First-principles data

Li₄HfTe₄ (space group I-42m) was studied in r²SCAN+rVV10, where its theoretical density equals 4.35 g/cm3, its decomposition energy ΔE_d (compound minus competing phases) equals 99 meV per atom and its cohesive energy equals 3.59 eV per atom.
Within DFT-r2SCAN, WC-type NbN is found to have a theoretical density of 8.17 g/cm3, a decomposition energy ΔE_d (compound minus competing phases) of 6 meV per atom, a cohesive energy of 6.94 eV per atom and a total density of states (TDOS) at E_F of 0.08 per eV per atom. Experimentally, NbN (NaCl type, Fm-3m) has a cohesive energy of 7.405 eV per atom. Experimentally, NbN (phase not stated) has a density of 8470 kg/m³.
Within a fit to the RPA's screening (on r²SCAN's bands), Rb2CuVS4 (space group Fddd) is found to have a range-separation parameter of the model dielectric function of 1.21 Å⁻¹.
Within r²SCAN+rVV10, molybdite (MoO₃) is found to have a shear modulus G of 49 GPa and a Young's modulus E of 116 GPa.
the (103) Rh₂CdSi surface (space group P4/mmm) was studied in DFT-r2SCAN, where its E_vac − E_F equals 4.52 eV.
Within DFT-r2SCAN, SrMg₆Si₂ (space group C2/m) is found to have a total magnetic moment per atom of 0.00 Bohr magnetons per atom.
B2 FeCo (space group Pm-3m) was studied in r²SCAN+rVV10, where its average energy of a set of vacancies equals 2.11 eV.
Ag2HgGeTeS3 (space group Cm) was studied in r²SCAN+rVV10, where its theoretical density equals 6.06 g/cm3, its decomposition energy ΔE_d (compound minus competing phases) equals 41 meV per atom and its cohesive energy equals 3.08 eV per atom.
The (11-21) surface of ZrReSi (space group P-62m) was studied in RPBE, where its H adsorption energy (RPBE) equals -1.14 eV, its N adsorption energy (RPBE) equals -1.75 eV and its difference in energy of adsorption (H minus N) at the GGA-RPBE level equals 0.613 eV.
Within DD-r²SCANH with spin-orbit coupling, Ca₇PbTi₁₆O₄₀ (space group Fmm2) is found to have a calculated VBM–CBM gap of 5.04 eV.
Within DFT-HSE06, ErBiO₃ (space group R3c) is found to have a theoretical density of 8.83 g/cm3 and a decomposition energy ΔE_d (compound minus competing phases) of 45 meV per atom.
The carbon interstitial in ScHf₂N₃ (space group P-3m1) was studied in DFT-r2SCAN, where its change in total magnetic moment of the cell on adding one C atom equals 0.00 μ_B.